Computed values

B3LYP run on ilmenite NiTiO3 [R-3] (remark: the highest of several in any direction) finished: Γ-point LO phonon wavenumber = 773 1/cm
r2SCAN+D4 run on magnetoplumbite-type strontium hexaferrite (remark: the highest of several in any direction; with HSE06's ε∞) finished: Γ-point LO phonon wavenumber = 737 1/cm
r2SCAN0 run on orthorhombic palladium diselenide (remark: the highest of several in any direction) finished: Γ-point LO phonon wavenumber = 268 1/cm
PBE run on corundum-type Ta2Mg4O9 [P-3c1] (remark: the highest of several in any direction) finished: Γ-point LO phonon wavenumber = 776 1/cm
HSE06 run on ZrSnS3 [Pnma] (remark: the highest of several in any direction) finished: Γ-point LO phonon wavenumber = 342 1/cm